First-principles data

formula  space group  functional  remark  result  observed
orthorhombic gadolinium scandate  Pnma, No. 62  Meep, on r2SCAN with the gap of HSE06  -  wire-grid extinction ratio (ER) at λ = 248 nm 0.2 dB; pass-axis transmittance of the wire grid at 248 nm 100 %  -
rhombohedral AuScSe2  R-3m, No. 166  DFT-r2SCAN  -  theoretical band gap E_g 1.0 eV  -
rhombohedral Ba3Y4O9  R3, No. 146  DFT-HSE06  -  ΔH_f -3.3 eV/atom  -
Cu2MgSiTe4  I-42m  AMSET without the carriers' screening of phonons (r2SCAN's bands fitted to HSE06's, with spin-orbit coupling)  -  AMSET-predicted Seebeck coefficient α at 900 K for 10¹⁹ cm⁻³ electron doping -391 μV/K; intrinsic electron–polar-phonon scattering rate at 900 K 69.5 per ps; Fröhlich scattering fraction for electrons in the impurity-free crystal at 900 K 78 %; electrical conductivity σ calculated with AMSET for 10¹⁹ cm⁻³ electron doping at 900 K 44 S/cm  -
Ca4InO5  I4/m  r2SCAN+rVV10, for the best-conducting or the mean polarisation  -  interband onset energy (interband ε₂ = 1, best-conducting or average polarisation) 3.89 eV; first plasmon energy E_p (best-conducting or mean polarisation) 1.86 eV  -
monoclinic InSe2  C2/m, No. 12  DFT-HSE06  -  theoretical band gap E_g 0.9 eV  -
cubic LaYAl4(110) surface  F-43m, No. 216  DFT-r2SCAN  -  WF 3.8 eV  -
monoclinic Cu2HgGeTe3Se  Cm, No. 8  r2SCAN+rVV10  -  theoretical band gap E_g 0.0 eV  -
orthorhombic CsDyZnTe3  Cmcm, No. 63  DFT-HSE06  4f levels left out  theoretical band gap E_g 2.1 eV  band gap = 2.12 eV (approximate value)
monoclinic Zr2Te3(10-1) surface  C2/m, No. 12  DFT-r2SCAN  -  WF 4.1 eV  -
monoclinic ScNi3Si2  C2/m, No. 12  r2SCAN, Reuss's bound at 300 K  -  bulk modulus in the Reuss approximation at T = 300 K from the r2SCAN meta-GGA 160.5 GPa  -
orthorhombic W2Si(101) surface  Fddd, No. 70  r2SCAN+rVV10  -  surface energy per unit area 3.0 J/m²  -